{"formula": "Si(100)-(2×1), with one H on each dimer atom", "case": "band of the skeletal bend at N bonded to two C and Hf (mixed with the skeletal bend at Hf bonded to three N and Si; the higher in wavenumber of 2 such; 2 modes per cell) at the reacting site after the step Si-H* + Hf(NEtMe)4 → Si-Hf(NEtMe)3* + HNEtMe, 1.2 nm² cell", "xc": "rev-vdW-DF2", "remark": "the product may have lower forms", "intensity-weighted band centre (harmonic) [cm^-1]": 415}
{"formula": "a-SiO2 (4.1 OH/nm²)", "case": "band of the rock of CH2 bonded to C and N (mixed with the rock of CH3 bonded to C; 2 modes per cell) at the reacting site after the step O-H* + O-Hf(NEtMe)3* → (O)2Hf(NEtMe)2* + HNEtMe (earlier: Hf(NEtMe)4 binds at O-H and loses NEtMe as HNEtMe), cell area 1.5 nm²", "xc": "DFT-PBEsol", "remark": "such values missed their lab check in r2SCAN+rVV10; one small patch, and a learned potential made the glass; the product may have lower forms", "intensity-weighted band centre (harmonic) [cm^-1]": 765}